BaMgH3F (Pnma) by r²SCAN0 → calculated minimum direct band gap 5.24 eV, crystal density 3.20 g/cm^3, energy above the convex hull of competing phases 134 meV per atom
ZrTiO4 (zirconium titanate) (I-4m2), (2 1 3) slab by r²SCAN+rVV10 → specific surface energy 1.23 J m-2
Cs3Sc4Se8 (R-3m) by r²SCAN+rVV10 → B0 39 GPa
MgZnGaS3Cl (P2/c) by HSE06 → calculated minimum direct band gap 3.91 eV, crystal density 3.09 g/cm^3, energy above the convex hull of competing phases 35 meV per atom
Ba2AgAs (Fm-3m) by r²SCAN+rVV10 → formation energy per atom -0.87 eV/atom
CaMgMo6S8 (P1) by evGW0 from r²SCAN → smallest direct gap from eigenvalue self-consistent GW0 2.05 eV
Li3Mo4O8 (P2) by r²SCAN+U → crystal density 5.38 g/cm^3
(1 0 0) Hg2Mn3O8 surface (C2/m), on: cation by r²SCAN+U → adsorption energy of NH3 at a cation site -1.38 eV
(10-10) CaNi4B surface (P6/mmm), no spin by r²SCAN → specific surface energy 1.92 J m-2
LiSc2Te4 (Fd-3m) by r²SCAN+rVV10 → cell volume per atom 30.0 Å³/atom
(0 1 1) Hf2Ge8TaMoF32 surface (P-1) by r²SCAN+rVV10 → specific surface energy 0.23 J m-2
RbHfAsSe (P21/m), start: r²SCAN, carriers: electrons by G0W0@r²SCAN → G₀W₀ conduction-band effective mass in the light-mass direction 0.41 m_0, largest principal electron effective mass (G₀W₀) 1.07 m_0, assured electron density-of-states effective mass (G0W0) 1.21 m_0, electron Fermi-surface complexity factor from one-shot GW 3, assured Fermi surface complexity factor for electrons from G0W0 3
(0 1 0) CsZnScTe3 surface (Cmcm) by r²SCAN (remark: may be polar) → specific surface energy 0.57 J m-2
ε-Ag3Sn (Pmmn) by r²SCAN+rVV10 → crystal density 9.95 g/cm^3, energy above the convex hull of competing phases -1 meV per atom, cohesive energy of the solid 3.24 eV/atom, N(EF) 0.26 per eV per atom [lab value: density = 9.83 g/cm³ (aged filings)]
Ba2MgCrO6 (Fm-3m) by r²SCAN+U → crystal density 5.94 g/cm^3, energy above the convex hull of competing phases 116 meV per atom
ZnZrSe2S (P-3m1) by r²SCAN → formation energy per atom -1.27 eV/atom
Cs2KLuH6 (Fm-3m) by r²SCAN → crystal density 3.77 g/cm^3, cohesive energy of the solid 2.47 eV/atom
CuZn3S4 (I-42m) by r²SCAN → crystal density 4.24 g/cm^3, energy above the convex hull of competing phases 60 meV per atom, cohesive energy of the solid 3.27 eV/atom, N(EF) 0.53 per eV per atom
(1 0 2) Cs3MgCl5 surface (I4/mcm) by r²SCAN+rVV10 → specific surface energy 0.29 J m-2
CdAlAsS (Pmn21) by G0W0 with spin-orbit coupling → calculated energy gap 2.42 eV
Zn3GeAs2S2 (P-4m2) by r²SCAN → cell volume per atom 21.1 Å³/atom
Sc9Bi5O5 (P4/n), compare: mixture by RPBE → V0 (RPBE) 20.57 Å³/atom, energy of formation E_f at the RPBE level -1.805 eV/atom
LiTeO2Br (P21/m) by r²SCAN+rVV10 → crystal density 4.80 g/cm^3, energy above the convex hull of competing phases -7 meV per atom, cohesive energy of the solid 3.64 eV/atom
(0001) CaY3ZnInSe8 surface (R3m) by r²SCAN+rVV10 (remark: may be polar) → specific surface energy 0.58 J m-2